Computed values

r2SCAN+rVV10 with HSE06 band edges predicts that a cubic SrCl2 (111)/trigonal Ge2Sb2Te5 (0001) stack has a ΔEv (SrCl2 relative to Ge2Sb2Te5) of -3.31 eV and a ΔEc (SrCl2 relative to Ge2Sb2Te5) of 3.00 eV.
r2SCAN+rVV10 with HSE06 band edges gives a cubic MgAl2O4 (110)/cubic ZnSe (110) stack a ΔEv (MgAl2O4 relative to ZnSe) of -2.79 eV and a ΔEc (MgAl2O4 relative to ZnSe) of 2.14 eV.
r2SCAN+rVV10 with HSE06 band edges predicts that a rhombohedral B6P (10-11)/orthorhombic Zn2SnO4 (010) [spinel (110)] stack has a ΔEv (B6P relative to Zn2SnO4) of 1.78 eV and a ΔEc (B6P relative to Zn2SnO4) of 2.16 eV.
r2SCAN+rVV10 with HSE06 band edges predicts that P41212 SiO2(001) on P21 HfZrO4(001) [ferroelectric hafnia (100)] has a ΔEv (SiO2 relative to HfZrO4) of -0.889 eV and a ΔEc (SiO2 relative to HfZrO4) of 0.947 eV.
r2SCAN+rVV10 with HSE06 band edges gives P63/mmc BN(0001) on P63mc ZnS(0001)A [4H polytype] a ΔEv (BN relative to ZnS) of 0.0652 eV and a ΔEc (BN relative to ZnS) of 2.14 eV.
r2SCAN+rVV10 with HSE06 band edges predicts that a hexagonal PbI2 (0001) [4H polytype]/cubic CsCl (110) stack has a ΔEv (PbI2 relative to CsCl) of 0.123 eV and a ΔEc (PbI2 relative to CsCl) of -4.27 eV.
r2SCAN+rVV10 with HSE06 band edges predicts that a tetragonal ZnSnAs2 (110)/cubic CsBr (110) stack has a ΔEv (ZnSnAs2 relative to CsBr) of 2.91 eV and a ΔEc (ZnSnAs2 relative to CsBr) of -2.02 eV.
r2SCAN+rVV10 with HSE06 band edges predicts that a hexagonal AlN (0001)A/cubic BP (111)B stack, fit 2 has a ΔEv (AlN relative to BP) of -2.32 eV and a ΔEc (AlN relative to BP) of 1.38 eV.
r2SCAN+rVV10 with HSE06 band edges gives a cubic ZnTe (110)/tetragonal ZnSnAs2 (110) stack a ΔEv (ZnTe relative to ZnSnAs2) of -0.271 eV and a ΔEc (ZnTe relative to ZnSnAs2) of 1.12 eV.
r2SCAN+rVV10 with HSE06 band edges gives P-3m1 CaMg2N2(10-11) on Fm-3m YN(100) a ΔEv (CaMg2N2 relative to YN) of -0.337 eV and a ΔEc (CaMg2N2 relative to YN) of 1.90 eV.
r2SCAN+rVV10 with HSE06 band edges predicts that an orthorhombic RuP2 (101)/orthorhombic FeAs2 (101) stack, fit 2 has a ΔEv (RuP2 relative to FeAs2) of 0.109 eV and a ΔEc (RuP2 relative to FeAs2) of -0.169 eV.
r2SCAN+rVV10 with HSE06 band edges gives a rhombohedral AlF3 (01-12)/tetragonal Bi2MgO6 (100) stack a ΔEv (AlF3 relative to Bi2MgO6) of -1.92 eV and a ΔEc (AlF3 relative to Bi2MgO6) of 7.76 eV.
r2SCAN+rVV10 with HSE06 band edges predicts that a SiO2 (001) (I-42d)/tetragonal ZnSb2O6 (100) stack has a ΔEv (SiO2 relative to ZnSb2O6) of 0.367 eV and a ΔEc (SiO2 relative to ZnSb2O6) of 5.38 eV.
r2SCAN+rVV10 with HSE06 band edges predicts that a cubic RbCl (100)/tetragonal Na2HgO2 (001) stack, fit 4 has a ΔEv (RbCl relative to Na2HgO2) of -2.27 eV and a ΔEc (RbCl relative to Na2HgO2) of 1.23 eV.
r2SCAN+rVV10 with HSE06 band edges predicts that a cubic KCl (100)/orthorhombic CsS (011) stack has a ΔEv (KCl relative to CsS) of -3.10 eV and a ΔEc (KCl relative to CsS) of 0.790 eV.
r2SCAN+rVV10 with HSE06 band edges gives P42/mnm MgF2(110) on Fm-3m HgF2(111) a ΔEv (MgF2 relative to HgF2) of -1.96 eV and a ΔEc (MgF2 relative to HgF2) of 5.18 eV.
r2SCAN+rVV10 with HSE06 band edges predicts that a hexagonal Li3P (10-10)/hexagonal SrCuAs (10-12) stack, fit 3 has a ΔEv (Li3P relative to SrCuAs) of -0.988 eV and a ΔEc (Li3P relative to SrCuAs) of -0.228 eV.
r2SCAN+rVV10 with HSE06 band edges gives a cubic HoNiSb (110)/cubic SrS (100) stack (remark: 4f levels left out) a ΔEv (HoNiSb relative to SrS) of 2.33 eV and a ΔEc (HoNiSb relative to SrS) of -0.672 eV.
r2SCAN+rVV10 with HSE06 band edges gives a tetragonal MgSb2O6 (101)/rhombohedral Al2O3 (01-12) stack a ΔEv (MgSb2O6 relative to Al2O3) of 0.324 eV and a ΔEc (MgSb2O6 relative to Al2O3) of -4.60 eV.
r2SCAN+rVV10 with HSE06 band edges predicts that a hexagonal CuScO2 (10-10)/trigonal HfS2 (0001) stack has a ΔEv (CuScO2 relative to HfS2) of 0.598 eV and a ΔEc (CuScO2 relative to HfS2) of 2.40 eV.
r2SCAN+rVV10 with HSE06 band edges predicts that R-3m RbLuSe2(0001) on Pm-3m BaSnO3(100) has a ΔEv (RbLuSe2 relative to BaSnO3) of 2.48 eV and a ΔEc (RbLuSe2 relative to BaSnO3) of 2.55 eV.
r2SCAN+rVV10 with HSE06 band edges gives I41/amd TiO2(101) on Fm-3m BaTe(100) a ΔEv (TiO2 relative to BaTe) of -3.15 eV and a ΔEc (TiO2 relative to BaTe) of -1.60 eV.
r2SCAN+rVV10 with HSE06 band edges predicts that P42/mnm MgF2(100) on Pm-3m BaSnO3(100) has a ΔEv (MgF2 relative to BaSnO3) of -3.26 eV and a ΔEc (MgF2 relative to BaSnO3) of 3.79 eV.
r2SCAN+rVV10 with HSE06 band edges gives a cubic NaCl (100)/tetragonal AgLaOS (102) stack a ΔEv (NaCl relative to AgLaOS) of -2.87 eV and a ΔEc (NaCl relative to AgLaOS) of 1.43 eV.
r2SCAN+rVV10 with HSE06 band edges gives a tetragonal CuAlS2 (110)/cubic Si (110) stack, fit 2 a ΔEv (CuAlS2 relative to Si) of -1.24 eV and a ΔEc (CuAlS2 relative to Si) of 0.783 eV.
r2SCAN+rVV10 with HSE06 band edges predicts that a cubic SrSe (100)/orthorhombic Te2SO7 (010) stack has a ΔEv (SrSe relative to Te2SO7) of 4.12 eV and a ΔEc (SrSe relative to Te2SO7) of 2.23 eV.
r2SCAN+rVV10 with HSE06 band edges gives Pnma ScAlO3(100) on I4/mmm Sr4As2O(001) a ΔEv (ScAlO3 relative to Sr4As2O) of -3.40 eV and a ΔEc (ScAlO3 relative to Sr4As2O) of 1.39 eV.
r2SCAN+rVV10 with HSE06 band edges gives a hexagonal BeO (10-10)/orthorhombic PdP2O6 (210) stack a ΔEv (BeO relative to PdP2O6) of -0.165 eV and a ΔEc (BeO relative to PdP2O6) of 5.48 eV.
r2SCAN+rVV10 with HSE06 band edges gives a cubic KMgF3 (100)/orthorhombic SrSnO3 (010) stack a ΔEv (KMgF3 relative to SrSnO3) of -3.53 eV and a ΔEc (KMgF3 relative to SrSnO3) of 2.70 eV.
r2SCAN+rVV10 with HSE06 band edges gives a trigonal CaZn2As2 (0001)/tetragonal SrO2 (001) stack a ΔEv (CaZn2As2 relative to SrO2) of 2.44 eV and a ΔEc (CaZn2As2 relative to SrO2) of -1.05 eV.
r2SCAN+rVV10 with HSE06 band edges predicts that Fm-3m NaF(100) on Pnma AlO2H(100) has a ΔEv (NaF relative to AlO2H) of -1.53 eV and a ΔEc (NaF relative to AlO2H) of -0.544 eV.
r2SCAN+rVV10 with HSE06 band edges gives P42/mnm ZnF2(110) on I41/amd ZrSiO4(100) a ΔEv (ZnF2 relative to ZrSiO4) of -0.438 eV and a ΔEc (ZnF2 relative to ZrSiO4) of -0.774 eV.